Within RPBE//rev-vdW-DF2, Ru(cyclo[CCHCHCHCH]) adsorbed on Ru(0001) precovered with 3.9 CN per nm² (1.02 nm² cell) (remark: the same calculation in rev-vdW-DF2 missed its lab check on clean surfaces) is found to have an E_f [reference phases: Ru(s), CH₄(g), H₂(g)] of 6.92 eV.

Within HSE06 (relaxed in HSE06), substitutional F at the O site in a-InGaZnO with In:Ga:Zn = 2:1:3 (at an O site originally bonded to Zn at 1.85 Å, Zn at 2.10 Å, In at 2.15 Å, Fermi level at the conduction band minimum, against ½F2 and ½O2) (remark: a learned potential made the glass; not checked against measurements; one site in one model) is found to have a charged-state formation energy (q = +1) of -1.91 eV.

Within optB88-vdW//rev-vdW-DF2, CH2CHCH(CH2)O adsorbed on Mo(110) (remark: the same calculation in rev-vdW-DF2 missed its lab check) is found to have an energy of formation from CH₄(g), H₂O(g) and H₂(g) of 1.99 eV.

interstitial H in amorphous In-Ga-Zn oxide (In:Ga:Zn = 1:3:6) (mean over 8 sites with 3 Zn around the hydroxyl's O, Fermi level at the conduction band minimum, against ½H2) was studied in HSE06 hybrid DFT (remark: a learned potential made the glass; not checked against measurements), where its charged-state formation energy (q = +1) equals -0.55 eV.